Simulation summary

Compound  Symmetry  Case  Functional  Surface energy [J/m2]  experiment
YAlC  Cmcm  (021) surface, ending in Y over AlC  r²SCAN+rVV10  1.74  -
wurtzite BN  -  (10-10) slab, BN termination above BN  r²SCAN  2.16  -
indium chromium fluoride In₃CrF₆  #148  (12-32) slab, In termination above F (out of InF₂), F, InF (out of InF₂), 2 F and F  r²SCAN+U  0.16  -
mercury indium telluride HgIn₄Te₃  #31  (010) slab, In₂Te₂ termination above Te  r²SCAN+rVV10  0.31  -
sodium erbium selenide NaErSe₂  #166  (10-14) slab, Se termination above NaEr  r²SCAN  0.45  -
body-centered cubic Ta  -  (211) slab, Ta termination above Ta  r²SCAN  2.94  Ta (bcc, Im-3m): mean surface energy 2.8 J/m²
GeSe₂  #72  (100) slab, Se termination above Ge  r²SCAN+rVV10  0.15  -
Ti5C4N  R-3m  (0001) surface, ending in half a plane of N over Ti  r²SCAN  3.25  -